At the r²SCAN level, the (31-42) twin boundary in WC-type MoP shows a shortest molybdenum-molybdenum distance of 2.65 angstrom, a minimum Mo-P distance of 2.34 angstrom and a shortest phosphorus-phosphorus distance of 2.18 angstrom.
At the scalar-relativistic PBE0 level, a free pair of neutral hydrogen and cobalt atoms (collision: head-on, energy: CM frame, electronic state: lowest found) (remark: not checked against measurements) shows an apsis of the collision at 1 eV of 1.033 angstrom, an apsis of the collision at 3 eV of 0.953 angstrom, an apsis of the collision at 10 eV of 0.789 angstrom, an apsis of the collision at 30 eV of 0.608 angstrom, an apsis of the collision at 100 eV of 0.4223 angstrom and an apsis of the collision at 300 eV of 0.2817 angstrom.
At the ωB97M-V/C-PCM//B3LYP-D4 level, the wet-etch reaction in which aqueous OH⁻ breaks the Si-Si bond of silicon modeled as a Si(OH)3-SiH2OH cluster (associative attack at 1 molar etchant, with 3 more water molecules included explicitly) (remark: this method missed its lab check; the change with temperature is unreliable) shows a log10 k (Eyring, per bond, k in s⁻¹, 80 °C, 1 M etchant) of 6.4.
According to transition-state theory on ωB97M-V//r²SCAN+rVV10, the reaction O-[C3H9Si]* + Hf(MeCp)2Me(OMe) → O-Hf(MeCp)2(OMe)* + [C3H9Si]Me (Hf(MeCp)2Me(OMe) = methoxo(methyl)bis(methylcyclopentadienyl)hafnium) at a full inhibitor layer of (dimethylamino)trimethylsilane (bound by SiMe3(NMe2) + H* → SiC3H9* + C2H7N; 2.8 per nm²), less one molecule per cell, on amorphous SiO2 with 4.1 OH/nm² (1.45 nm² surface unit cell, gas-phase pressure of 10 Pa) (remark: not checked against measurements; a spectator ligand has slipped on or left its metal; an unconfirmed saddle; one patch of a glass that a learned potential made; the separated products may be too high; the slab has a lower form; with estimated vibrations) has a log₁₀ of the net reaction rate per surface site (s⁻¹) at 150 °C, side reactions ignored of -21.3, a log₁₀ of the net reaction rate per surface site (s⁻¹) at 250 °C, side reactions ignored of -18.0 and a log₁₀ of the net reaction rate per surface site (s⁻¹) at 350 °C, side reactions ignored of -15.8.
According to RPBE on r²SCAN geometries, Ti dissolved in Cu [Fm-3m, no. 225] (remark: the same calculation in r2SCAN missed its lab check on differences between solutes) has an equilibrium Ea for diffusion via vacancies, from the ground-state site of 1.55 eV.
According to r²SCAN, Al [Fm-3m, no. 225] (pure shear stress on the (110) plane in the [001] direction) has a linear-elastic shear modulus of 48 GPa.
According to r²SCAN, polar orthorhombic (Pca21) HfO2 with Ce on 12.5% of the cation sites ((111) film at -2% biaxial strain, one quasi-random Hf28Ce4O64 cell, single domain, axis 1 the long one and 3 along the polarization as counted from fluorite) (remark: not checked against measurements) has a 33 component of the piezoelectric stress tensor e of -1.66 C/m2, a 31 component of the piezoelectric stress tensor e of -1.36 C/m2, a 32 component of the piezoelectric stress tensor e of -1.41 C/m2, a 15 component of the piezoelectric stress tensor e of -0.12 C/m2 and a 24 component of the piezoelectric stress tensor e of 0.72 C/m2.
According to transition-state theory on r²SCAN+rVV10, the reaction N-H* + W(NtBu)2(NMe2)2 → N-W(NtBu)2(NMe2)* + HNMe2 (first ligand exchange) on β-Si3N4(0001) surface with 6.0 NH2/nm² and 6.0 NH/nm² (A = 1.50 nm² per surface cell) (remark: this method missed its lab check on barriers) has a lg(k/s⁻¹), adsorbed state → TS, at 100 °C of 1.8, a lg(k/s⁻¹), adsorbed state → TS, at 200 °C of 4.1, a lg(k/s⁻¹), adsorbed state → TS, at 300 °C of 5.5 and a lg(k/s⁻¹), adsorbed state → TS, at 400 °C of 6.6.
At the PBEsol ΔSCF on r²SCAN+rVV10 geometries level, an Al atom (in AlCl2; bonded to 2 Cl, and to 2 Si of the surface) of reacted AlMeCl2 (split into AlCl2 (on Ni and Si) and CH3 (on Si)) on clean (010) face of orthorhombic NiSi (Pnma, shortest axis b) (coverage 0.89 × 10¹⁴ cm⁻²) (remark: its lab check passed, but had no case like this; the thin slab distorts; the surface is metastable, as it has a lower form; its calibration, in a metal, may not carry over; other products may be lower) shows an EB(Al 2p3/2) (EF = 0, calibrated to one experimental line) of 73.05 eV.
At the ωB97M-V//ωB97X-D3(BJ) level, cleavage of free TaCl2I⁺ into TaCl2 and I with the charge retained on the I fragment (remark: not checked against measurements; includes a large, rough spin-orbit shift; a ground state's spin is unsure) shows a D(0 K) of 6.18 eV.
According to r²SCAN, an O atom (bonded to 3 In at 2.06 to 2.08 Å) in amorphous In-Ga-Zn oxide (In:Ga:Zn = 5:1:3) (defect-free, quenched sample 3) (remark: such values missed their lab check; a learned potential made the glass) has a ¹⁷O quadrupolar coupling constant C_Q of 4.73 MHz and a η (EFG) of 0.30.
According to PBE0-D3(BJ)/SMD//B3LYP-D4, H3PO4-promoted Si–N hydrolysis of the silicon nitride model cluster SiF3-NHSiH3 in water (associative attack at 1 molar etchant, with 3 more water molecules included explicitly) (remark: this method missed its lab check; the change with temperature is unreliable; ωB97M-V's Si-N barriers are far below those from measured etch rates) has a log10 k (Eyring, per bond, k in s⁻¹, 80 °C, 1 M etchant) of 6.9 and a log10 k (Eyring, per bond, k in s⁻¹, 160 °C, 1 M etchant) of 6.0.
At the rev-vdW-DF2 level, the reaction cyclo[CH2CH2CH2CH2CH]* → cyclo[CH2CH2CH2CHCH]* + H* on Al/Rh-terminated RhAl(110) (remark: this method missed its lab check) shows an Ea from the adsorbed reactant of 0.37 eV.
According to transition-state theory with Eckart tunneling on PW6B95-D3(BJ)//ωB97X-D3(BJ), the metathesis reaction B(CH3)3 + Si2H6 → BH(CH3)2 + CH3SiH2SiH3 in the gas phase (remark: not checked against measurements) has a log10 of the high-pressure-limit rate constant (cm³ molecule⁻¹ s⁻¹) at 100 °C of -30.0, a log10 of the high-pressure-limit rate constant (cm³ molecule⁻¹ s⁻¹) at 200 °C of -26.7, a log10 of the high-pressure-limit rate constant (cm³ molecule⁻¹ s⁻¹) at 300 °C of -24.6 and a log10 of the high-pressure-limit rate constant (cm³ molecule⁻¹ s⁻¹) at 400 °C of -23.1.
At the RPBE//rev-vdW-DF2 level, the reaction CH3CO* → CH3C* + O* on Ni(111) shows an Ea from the adsorbed reactant of 1.08 eV.
According to HSE, an O vacancy near the interface of Hf0.5Zr0.5O2/SiO2 on Si(001) (3.7 Å into the amorphous Hf0.5Zr0.5O2 from interface 3, the second interface of SiO2 with Hf0.5Zr0.5O2, at a site bonded to 2 Hf + 1 Zr) (remark: one site in one model; not converged with the cell's size; a lower structure may be missing; this method missed its lab check) has a disproportionation energy U_eff for 2 D^q → D^(q+1) + D^(q−1), q = +1 of -0.17 eV.